β-Ga2O3 (C2/m) with 8.33% La occupancy of the Ga sublattice (N_La = 3.2×10²¹ cm⁻³), neutral impurity under periodic boundary conditions, site surrounded by 6 O, cell held at the undoped r2SCAN lattice, without spin-orbit coupling
functional: TASK on r2SCAN geometries
remark: not checked against measurements
theoretical average energy of the dopant-induced band in the gap above Ev: 0.16 eV
theoretical energy of the in-gap impurity band bottom with respect to the valence band edge: 0.11 eV
theoretical top of the impurity band in the band gap, measured from the valence band maximum: 0.23 eV
degree of filling of the impurity band in the forbidden gap: 100 %
La-projected weight of the in-gap impurity band: 7 %
contribution of the atoms neighboring La to the in-gap impurity band: 54 %

2,2,6,6-tetramethyl-3,5-heptanedione (enol) adsorbed on dried amorphous SiO2, with strained, exposed Si and 1.4 free OH per nm², coverage 0.34 per nm², intact
functional: r2SCAN+rVV10
remark: one small patch, and a learned potential made the glass; the surface is metastable, as it has a lower form
net Bader charge of the adsorbate: 0.02 e
vacuum energy level shift on adsorption: -0.51 eV

hydroxylated (0001) surface of α-Al2O3 with a bridging OH density of 15.3 nm⁻², reaction O-AlMe2* → O-Al(CH2)* + CH4 (hydrogen transfer between ligands; following O-H* + AlMe3 → O-AlMe2* + CH4; the grafted Al is bonded to one O and one OH of the surface), 1.37 nm² supercell
functional: r2SCAN+rVV10
zero-point energy correction to the activation energy: -0.14 eV
difference in zero-point energy between the separated products and the reactant state (products minus reactant): -0.09 eV

CH3NCH/Mo(111) adsorption system
functional: optB88-vdW//rev-vdW-DF2
remark: the same calculation in rev-vdW-DF2 missed its lab check
ΔE_form with CH4, NH3 and H2 gases as the energy reference: 1.27 eV

clean TiN(100) surface, ordered monolayer of the thiol C4H10S (R-SH → RS* + ½ H2, R = butyl), 3.2 molecules per square nanometre, with 2 in the computational cell
functional: BEEF-vdW on rev-vdW-DF2 geometries
remark: not checked against measurements
reaction energy per molecule relative to the uncoated surface and gas-phase molecules (negative = favorable): -1.16 eV
Φ_bare: 3.14 eV

Zr(NMe2)4 adsorbed on Si0.5Ge0.5(100)-(2×1), with one H on each dimer atom, non-dissociative adsorption, θ = 0.82 nm⁻²
functional: HSE06-D3//r2SCAN+rVV10
remark: not checked against measurements; one random arrangement of the alloy
binding energy to the surface (negative if bound): -0.84 eV

diamond cubic Si in #227, N(i)-H(i) pair, charge 0, atom: N with 1 H at 1.02 Å and 2 Si at 1.70 to 1.71 Å, part of the defect
functional: r2SCAN ΔSCF
remark: such values missed their lab check; one k-point can split like atoms by about 0.3 eV; r2SCAN's shift here is over 25% off that measured for like bonds
N 1s XPS chemical shift vs. N on the Si site (q = -1): 0.03 eV
initial-state N 1s binding-energy shift with respect to the N_Si defect with charge -1: -0.67 eV
final-state component of the N 1s CLS (vs. N_Si with q = -1): 0.70 eV

monoclinic HfO2 in #14, Au(Hf) center, charge +2, spin 1/2, about C1 symmetry, nucleus: O with 3 Hf at 2.06 to 2.11 Å, 2.59 Å from the atom with the most spin
functional: r2SCAN on HSE06 geometries
¹⁷O quadrupolar coupling constant CQ: -1.31 MHz
Voronoi atomic spin population ρ: 0.123 electrons

amorphous In-Ga-Zn oxide (In:Ga:Zn = 1:1:2), O atom (bonded to 4 In; 3.57 Å from the defect) at interstitial H (charge -1; as a hydroxyl; nearest metals Zn at 2.4 Å, Zn at 2.4 Å, Zn at 2.5 Å, Ga at 2.8 Å and In at 3.0 Å)
functional: HSE06 on r2SCAN geometries
remark: such values missed their lab check; a learned potential made the glass; it may ionize in a larger cell; metals trap two of the electrons, and in HSE06 such forms are almost never as stable as charge +1; the sign means little, as η is near 1
¹⁷O C_Q: -1.93 MHz

gaseous RuH(SiHCl2)(tmm)(CO)2, tmm: trimethylenemethane
functional: ωB97X-D3(BJ)
remark: a species has a lower, rearranged form
net dipole moment: 3.88 D

the gas-phase dissociative electron attachment e⁻ + P(SH) → P⁻ + SH
functional: r2SCAN-D4//ωB97X-D3(BJ)
remark: not checked against measurements; a ground state's spin is unsure
thermochemical threshold at 0 K: 2.08 eV

amorphous InGaZnO4 (cooled at 270 K/ps), O atom (bonded to 2 In, 1 Ga and 1 Zn; 3.48 Å from the defect) at interstitial H (charge -1; as H on metal; nearest metals Zn at 1.6 Å, In at 1.8 Å, Ga at 2.5 Å, Zn at 3.0 Å and In at 3.2 Å)
functional: LAK on r2SCAN geometries
remark: such values missed their lab check; a learned potential made the glass; usually not the lowest form at this charge
¹⁷O C_Q: -2.13 MHz

amorphous In-Ga-Zn-O (In:Ga:Zn = 1:1:4), O atom (bonded to 1 Ga and 3 Zn at 1.92 to 2.24 Å), melt-quench model no. 1, without defects
functional: LAK on r2SCAN geometries
remark: such values missed their lab check; a learned potential made the glass
¹⁷O C_Q: 1.72 MHz

Al–Br bond cleavage in adsorbed Al(N(CH3)2)Br to give adsorbed Al(N(CH3)2) and Br on Al/Sc-terminated Al3Sc(111)
functional: harmonic transition-state theory on r2SCAN+rVV10//rev-vdW-DF2
remark: the same calculation in rev-vdW-DF2 missed its lab check on barriers
log10 of the forward rate coefficient in s⁻¹ at 200 °C: 9.5
log10 of the forward rate coefficient in s⁻¹ at 300 °C: 10.3
log10 of the forward rate coefficient in s⁻¹ at 400 °C: 10.8
log10 of the reverse rate constant in s⁻¹ at 300 °C, per site at unit coverages: 10.1

2H-WSe2, Bi(Se) center
functional: r2SCAN+rVV10 with HSE06 band edges
remark: this method missed its lab check on levels
E_ZPL (electron capture, initial charge 0): 1.18 eV
relaxation energy E_rel (electron capture, initial charge 0): 0.09 eV
average phonon energy for electron capture in charge state 0: 18 meV
lower bound on the Huang–Rhys factor S for electron capture in charge state 0: 4.7
classical activation energy for non-radiative electron capture by a centre of charge 0: 3.44 eV
full width at half maximum of the emission band at 300 K for electron capture at charge 0: 0.16 eV

4L-MoSe2 in the AbA/CaC/BcB/CbC configuration, atomic planes listed from the bottom, A/B/C for anions and a/b/c for cations
functional: rev-vdW-DF2
remark: not checked against measurements
interplanar spacing across the van der Waals gap between layers 1 and 2 from the bottom: 3.153 angstrom
interplanar spacing across the van der Waals gap between layers 2 and 3 from the bottom: 3.155 angstrom
interplanar spacing across the van der Waals gap between layers 3 and 4 from the bottom: 3.163 angstrom

Si-terminated MoSi2(10-11) slab (hexagonal bulk structure) with Mo(CO)6 adsorbed
functional: rev-vdW-DF2
vibrational zero-point energy change accompanying adsorption: 0.02 eV
net Bader charge of the adsorbate: -0.07 e
adsorption-induced work function change at a coverage of one adsorbate per 1.78 nm²: -0.03 eV
highest harmonic vibrational frequency of the adsorbate: 2098 1/cm

O vacancy holding one H in amorphous In-Ga oxide (In:Ga = 2:1), q = -1, d(H–Ga) = 1.75 Å, 1.79 Å, d_min(H···O) = 2.43 Å
functional: DFT (r2SCAN)
remark: a learned potential made the glass; this method's wavenumbers just missed their lab check
ω_max of H (harmonic): 1476 1/cm
net Bader charge of H: -0.51 e

amorphous In-Ga-Zn-O (In:Ga:Zn = 1:4:1), O atom (bonded to 1 In and 3 Ga; to 1 In and 2 Ga without the defect; 3.47 Å from the defect) at an O vacancy (charge +2; the missing O was bonded to 1 In and 2 Ga; nearest metals Ga at 2.4 Å, In at 2.5 Å, Ga at 2.9 Å, Ga at 2.9 Å and Ga at 3.3 Å)
functional: DFT (r2SCAN)
remark: not checked against measurements; a learned potential made the glass; without the cell's charged background, about 0.2 eV higher per unit of positive charge; with the core hole its sign may differ
initial-state O 1s core-level binding energy shift relative to the O average in the defect-free film: 0.47 eV
defect-induced initial-state shift in the O 1s binding energy of the same atom: 0.33 eV

electron-induced heterolytic cleavage TeH(SH) → Te(SH)⁺ + H⁻ in the gas phase
functional: ωB97M-V//ωB97X-D3(BJ)
remark: not checked against measurements; a ground state's spin is unsure
thermochemical threshold at 0 K: 10.34 eV

unimolecular decomposition Rh(CO)(NH3)⁻ → NH3 + Rh(CO)⁻ in vacuum
functional: ωB97M-V//ωB97X-D3(BJ)
remark: not checked against measurements; unsure, as CCSD(T) disagrees
reaction energy for dissociation at 0 K: 0.90 eV

PH3 on the diamond (100) (2×1) reconstructed surface with each dimer atom capped by one H, non-dissociative adsorption, θ = 0.99 nm⁻²
functional: RPBE-D3//r2SCAN+rVV10
remark: not checked against measurements
binding energy to the surface (negative if bound): -0.16 eV

gas-phase dissociative electron attachment e⁻ + SnMe3(CF3) → SnMe2(CF3)⁻ + CH3
functional: ωB97M-V//ωB97X-D3(BJ)
remark: not checked against measurements
thermochemical threshold at 0 K: 0.66 eV

the reaction AlH2* → AlH* + H* on Al-terminated γ-TiAl(110)
functional: optB88-vdW//rev-vdW-DF2
remark: this method puts whole depositions too far uphill
reaction energy relative to isolated adsorbed species, without coadsorbate interactions: -0.52 eV

an isolated pair of neutral S and Re atoms, lowest electronic state found, relative to the separate atoms
functional: scalar-relativistic r2SCAN
remark: not checked against measurements
interaction energy at a separation of 0.25 Å: 11047.5 eV
interaction energy at a separation of 0.3 Å: 7040.2 eV
interaction energy at a separation of 0.35 Å: 4711.6 eV
interaction energy at a separation of 0.4 Å: 3265.7 eV
interaction energy at a separation of 0.45 Å: 2305.4 eV
interaction energy at a separation of 0.5 Å: 1655.4 eV

1T-HfS2 in #164, F(S) center, each chemical potential set to the energy per atom of the pure element
functional: rev-vdW-DF2 with HSE06 band edges
remark: not checked against measurements
E_form (EF at midgap): -2.44 eV
ground-state defect charge for EF − EV = Eg/2: 1 e

NiAl in #221, uniaxial deformation normal to the (100) planes, Poisson effect suppressed
functional: DFT (r2SCAN)
remark: run without spin, though a magnetic state lies lower at the highest stress; past the first instability in r2SCAN
volumetric strain at a tensile strain of 39%: 39.0 %
volumetric strain at a tensile strain of 42%: 42.0 %
volumetric strain at a tensile strain of 45%: 45.0 %
volumetric strain at a tensile strain of 48%: 48.0 %
volumetric strain at a tensile strain of 51%: 51.0 %
volumetric strain at a tensile strain of 54%: 54.0 %

amorphous In-Ga-Zn-O (In:Ga:Zn = 2:3:1), O atom (bonded to 2 In and 2 Zn; 3.78 Å from the defect) at an O vacancy (charge 0; the missing O was bonded to 2 In, 1 Ga and 1 Zn; nearest metals Ga at 1.6 Å, In at 1.7 Å, Zn at 2.1 Å, In at 2.5 Å and In at 3.5 Å)
functional: DFT (r2SCAN)
remark: such values missed their lab check; a learned potential made the glass
¹⁷O C_Q: -1.75 MHz
quadrupolar asymmetry parameter ηQ: 0.39

brookite-type TiO2 with 2 La on the Ti sublattice and 1 vacancy on the O sublattice per 16 formula units, stress-free, lowest-energy arrangement identified
functional: HSE06 on r2SCAN+rVV10 geometries
remark: the same calculation in r2SCAN+rVV10 missed its lab check; the rutile cell is partly reconstructed; the rutile cell can't hold a distortion that may lower it; the brookite cell is partly reconstructed; these methods wrongly put other TiO2 phases below rutile; the brookite cell's phonons weren't tested
E − E_rutile: -56.7 meV per formula unit

gas-phase reaction Si(CH2Ph)Cl3 → SiCl3 + CH2Ph
functional: a collision-limit estimate on r2SCAN-D4//PBE0-D3(BJ)
remark: not checked against measurements
maximum possible log10 k∞ at 200 °C, k∞ in s⁻¹: -13.4
maximum possible log10 k∞ at 300 °C, k∞ in s⁻¹: -7.5
maximum possible log10 k∞ at 400 °C, k∞ in s⁻¹: -3.4

aqueous complexation of [Cu(H2O)4]⁺ by C2O4²⁻ yielding [Cu(C2O4)(H2O)]⁻ + 3 H2O, ligand, in any protonation state: oxalate
functional: ωB97M-V/SMD//B3LYP-D4 with 12 explicit outer waters
remark: this method missed its lab check; the method's mean absolute error on like measurements is 1.8 log units
decadic logarithm of the complexation constant at 25 °C: 2.7
ΔrG° at 25 °C: -15.6 kJ/mol

Li2ZnGe in #194, r²SCAN geometry
functional: PBEsol + Boltzmann transport with a constant mean free path
remark: not checked against measurements
orbital contribution to the transverse MR ratio (3-axis avg., B·λ = 100 T·nm): 2.5 %
orbital contribution to the transverse MR ratio (3-axis avg., B·λ = 1000 T·nm): 54 %
orbital contribution to the longitudinal magnetoresistance at Bλ = 100 T nm, averaged over x, y and z: 0.20 %
orbital contribution to the longitudinal magnetoresistance at Bλ = 1000 T nm, averaged over x, y and z: 3.5 %